Computed values

tetragonal TiCoGa5 [P4/mmm, tetragonal], neutral Co-on-Ga antisite (CoGa) (12-fold site), 28 atoms/cell | DFT-PBEsol | density of states within about 0.4 eV of the Fermi level 0.431 states/eV per atom
rhombohedral ordered Ta0.5Nb0.5W2.5Mo0.5 [R3m, rhombohedral], neutral W-on-Ta antisite (WTa), 32 atoms/cell | rVV10 | density of states within about 0.4 eV of the Fermi level 0.427 states/eV per atom
FePtPdNi [Pmmm], Ga substituting for Fe, 12.5% Ga | DFT-PBEsol | density of states within about 0.4 eV of the Fermi level 0.910 states/eV per atom | spin polarisation near the Fermi level -46.07 % | net spin moment of the cell 33.14 μB | largest spin moment on one atom 3.126 μB
orthorhombic ordered W0.5Mo0.5C [Pmm2, orthorhombic], substitutional Nb impurity at the Mo site (NbMo), 12.5% Nb doping | DFT-PBEsol | density of states within about 0.4 eV of the Fermi level 0.228 states/eV per atom